Li2BeSi (space group Imm2) by HSEsol -> calculated E_gap 0.71 eV
La2Pd6Zn (space group P-3m1) by r2SCAN+SOC -> calculated E_gap 0.00 eV
RbNaCuAs (space group P21/m) by M11 -> calculated E_gap 5.61 eV
Rh4Pd, (001) thin film, ≈14-Å-thick layer, film plane {110} in the underlying cubic frame, outermost Rh exchanged for Ir by HISS -> calculated E_gap 0.00 eV
TiWCr2N2(1 1 0) (space group P4mm), slab thickness = 4.1 Å by PBEsol+DMFT -> calculated E_gap 0.00 eV
PbSn2Te3(1 0 0) (space group Immm), slab thickness = 11.2 Å by HSE06 hybrid DFT (remark: doubtful) -> calculated E_gap 0.23 eV
InAl2P2As (space group Imm2) by HSE06 hybrid DFT -> calculated E_gap 2.00 eV
Zr4CoAg (space group P4/mcc) by HSE06 hybrid DFT -> calculated E_gap 0.00 eV
MgPd8(1 1 0) (space group I4/mmm), slab thickness = 11.7 Å by HSE06 hybrid DFT -> calculated E_gap 0.00 eV
Sr3Mg2(1 0 1) (space group P4/mmm), slab thickness = 12.3 Å by MS-PBEl -> calculated E_gap 0.00 eV
Y2Sb(0 0 1) (space group P4/nmm), slab thickness = 8.4 Å by HSE06 hybrid DFT -> calculated E_gap 0.00 eV
Mn2Fe3Al4, (10-10) film, about 14 Å thick (on the ordered crystal's own axes) by DFT (PBEsol) -> calculated E_gap 0.00 eV
CaO2 (space group C2/c), (010) surface, 8.9 Å film by HSE06 hybrid DFT -> calculated E_gap 3.17 eV
Hf2FeCu(1 1 0) (space group P4/mmm), slab thickness = 8.8 Å by DFT (PBEsol) -> calculated E_gap 0.00 eV
Pd2Bi (space group Cmc21) by HISS -> calculated E_gap 0.00 eV; vs lab value: Pd2Bi (phase not stated): band gap 0 eV (a metal, no gap)
Cs4Cl3F (space group Pm-3m) by DFT (PBEsol) -> calculated E_gap 4.48 eV